DFT results

| Compound | Symmetry | System | Theory | Lithium storage capacity with a lower cutoff voltage of 1.5 V [mAh/g] | Volume expansion on discharge to 1.5 V vs. Li metal [%] |
|---|---|---|---|---|---|
| monoclinic vanadium pentoxide | P21/m, No. 11 | metal: Li, role: cathode, start: crystal | r²SCAN+D4 | 442 | 8 |